| Formula | Space group | Method | Result |
|---|---|---|---|
| TaOBrCl2 | C2/m, monoclinic | r2SCAN + SOC | valence spin splitting 0.00 meV; valence spin splitting coefficient α 0.00 eV Å; conduction spin splitting 0.00 meV; conduction spin splitting coefficient α 0.00 eV Å |
| C22H30N4O2 | P-1, triclinic | r2SCAN + SOC | valence spin splitting 0.00 meV; valence spin splitting coefficient α 0.00 eV Å; conduction spin splitting 0.00 meV; conduction spin splitting coefficient α 0.00 eV Å |
| C7H8AgN3O4 | P-1, triclinic | r2SCAN + SOC | valence spin splitting 0.00 meV; valence spin splitting coefficient α 0.00 eV Å; conduction spin splitting 0.00 meV; conduction spin splitting coefficient α 0.00 eV Å |
| Ba2ScPaO6 | Fm-3m, cubic | r2SCAN + SOC | valence spin splitting 0.00 meV; valence spin splitting coefficient α 0.00 eV Å; conduction spin splitting 0.00 meV; conduction spin splitting coefficient α 0.00 eV Å |
| Cs2CuNbS4 | Fddd, orthorhombic | r2SCAN + SOC | valence spin splitting 0.00 meV; valence spin splitting coefficient α 0.00 eV Å; conduction spin splitting 0.00 meV; conduction spin splitting coefficient α 0.00 eV Å |
| Sc2O2S | P63/mmc, hexagonal | r2SCAN + SOC | valence spin splitting 0.00 meV; valence spin splitting coefficient α 0.00 eV Å; conduction spin splitting 0.00 meV; conduction spin splitting coefficient α 0.00 eV Å |
| Fr2P3 | Fmmm, orthorhombic | r2SCAN + SOC | valence spin splitting 0.00 meV; valence spin splitting coefficient α 0.00 eV Å; conduction spin splitting 0.00 meV; conduction spin splitting coefficient α 0.00 eV Å |
| TlGeBrF2 | P21/m, monoclinic | r2SCAN + SOC | valence spin splitting 0.00 meV; valence spin splitting coefficient α 0.00 eV Å; conduction spin splitting 0.00 meV; conduction spin splitting coefficient α 0.00 eV Å |
| PbMgIn2Br6 | R3, rhombohedral | r2SCAN + SOC | valence spin splitting 0.00 meV; conduction spin splitting 14 meV; conduction spin splitting coefficient α 0.16 eV Å |
| Na2Rh2TiO6 | C2/m, monoclinic | r2SCAN + SOC | valence spin splitting 0.00 meV; valence spin splitting coefficient α 0.00 eV Å; conduction spin splitting 0.00 meV; conduction spin splitting coefficient α 0.00 eV Å |
| RbInH2 | Cmcm, orthorhombic | r2SCAN + SOC | valence spin splitting 0.00 meV; valence spin splitting coefficient α 0.00 eV Å; conduction spin splitting 0.00 meV; conduction spin splitting coefficient α 0.00 eV Å |
| Sc2CBr2 | R-3m | r2SCAN + SOC | valence spin splitting 0.00 meV; valence spin splitting coefficient α 0.00 eV Å; conduction spin splitting 0.00 meV; conduction spin splitting coefficient α 0.00 eV Å |